Calculations on the gas-phase ion-pair formation e⁻ + Pt(CO)3(SMe2) → Pt(CO)3⁻ + Me2S⁺ + e⁻ with r2SCAN-D4//ωB97X-D3(BJ) (remark: not checked against measurements) yield a minimum energy thermochemically required for the reaction at 0 K of 7.35 eV.
Calculations on the gas-phase dissociative ionization e⁻ + MoCl(NCMe)2 → Mo(NCMe)2⁺ (rearranged) + Cl + 2 e⁻ (NCMe: acetonitrile) with r2SCAN-D4//ωB97X-D3(BJ) (remark: not checked against measurements) yield a minimum energy thermochemically required for the reaction at 0 K of 10.22 eV.
With CCSD(T)//ωB97X-D3(BJ), we obtain for the gas-phase dissociative ionization e⁻ + SiF3(NMe2) → SiF3 + NMe2⁺ (rearranged) + 2 e⁻ (remark: not checked against measurements) a minimum energy thermochemically required for the reaction at 0 K of 10.33 eV.
Calculations on the gas-phase ion-pair formation e⁻ + SiH(NMe2) → SiH⁻ + NMe2⁺ (rearranged) + e⁻ with r2SCAN-D4//ωB97X-D3(BJ) (remark: not checked against measurements) yield a minimum energy thermochemically required for the reaction at 0 K of 8.39 eV.
With ωB97M-V//ωB97X-D3(BJ), we obtain for the gas-phase ion-pair formation e⁻ + TiCl3(hmds) → TiCl3⁻ + hmds⁺ (rearranged) + e⁻ (hmds: bis(trimethylsilyl)amido) (remark: not checked against measurements; far from the other functionals) a minimum energy thermochemically required for the reaction at 0 K of 6.95 eV.
Calculations on the gas-phase ion-pair formation e⁻ + Co(acac)(CO) → Co(CO)⁺ + acac⁻ + e⁻ (acac: acetylacetonato) with B2GP-PLYP-D3(BJ)//ωB97X-D3(BJ) (remark: not checked against measurements) yield a minimum energy thermochemically required for the reaction at 0 K of 8.78 eV.
With B2GP-PLYP-D3(BJ)//ωB97X-D3(BJ), we obtain for the gas-phase ion-pair formation e⁻ + BMe2(dmp) → BMe2⁻ + dmp⁺ (rearranged) + e⁻ (dmp: 3-dimethylaminopropyl) (remark: not checked against measurements) a minimum energy thermochemically required for the reaction at 0 K of 9.76 eV.
Calculations on the gas-phase EI fragmentation NbCl5(C2H4) + e⁻ → [NbCl4(C2H4)]⁺ + Cl + 2e⁻ with r2SCAN-D4//ωB97X-D3(BJ) (remark: not checked against measurements) yield a minimum energy thermochemically required for the reaction at 0 K of 10.48 eV.
Calculations on dissociative ionization of gaseous Hf(CHMe2)Cl3 by electron impact, giving neutral HfCl3, the 2-propyl cation and 2 outgoing electrons with CCSD(T)//ωB97X-D3(BJ) (remark: not checked against measurements) yield a minimum energy thermochemically required for the reaction at 0 K of 10.46 eV.
With r2SCAN-D4//ωB97X-D3(BJ), we obtain for the gas-phase ion-pair formation e⁻ + AlH2(NMe2) → AlH2⁻ + NMe2⁺ (rearranged) + e⁻ (remark: not checked against measurements) a minimum energy thermochemically required for the reaction at 0 K of 8.83 eV.
With B2GP-PLYP-D3(BJ)//ωB97X-D3(BJ), we obtain for the gas-phase dissociative electron attachment e⁻ + GaMe2(iPr-amd) → GaMe2 + iPr-amd⁻ (iPr-amd: N,N'-diisopropylacetamidinato) (remark: not checked against measurements) a minimum energy thermochemically required for the reaction at 0 K of 2.51 eV.
Calculations on the gas-phase ion-pair formation e⁻ + TiF3(NMe2) → TiF3⁻ + NMe2⁺ (rearranged) + e⁻ with B2GP-PLYP-D3(BJ)//ωB97X-D3(BJ) (remark: not checked against measurements) yield a minimum energy thermochemically required for the reaction at 0 K of 8.12 eV.
With ωB97M-V//ωB97X-D3(BJ), we obtain for the gas-phase dissociative electron attachment e⁻ + Pt(CO)3(SMe2) → Pt(CO)2(SMe2)⁻ + CO (remark: not checked against measurements) a minimum energy thermochemically required for the reaction at 0 K of 0.32 eV.
With CCSD(T)//ωB97X-D3(BJ), we obtain for the gas-phase dissociative electron attachment e⁻ + 4-MeOC6H4NH2 → C7H8NO (SMILES COc1ccc([NH])cc1) + H⁻ (parent molecule: 4-methoxyaniline) (remark: not checked against measurements) a minimum energy thermochemically required for the reaction at 0 K of 3.02 eV.
With CCSD(T)//ωB97X-D3(BJ), we obtain for the gas-phase dissociative electron attachment e⁻ + ZnMe2(NHMe2) → ZnMe(NHMe2) + CH3⁻ (remark: not checked against measurements) a minimum energy thermochemically required for the reaction at 0 K of 3.17 eV.
With ωB97M-V//ωB97X-D3(BJ), we obtain for the gas-phase ion-pair formation e⁻ + Fe(C6H6)(C4H6) → Fe(C6H6)⁻ + 1,3-C4H6⁺ + e⁻ (ligand: butadiene) (remark: not checked against measurements; the double hybrid and the other functionals disagree; a ground state's spin is unsure; spin-contaminated) a minimum energy thermochemically required for the reaction at 0 K of 10.63 eV.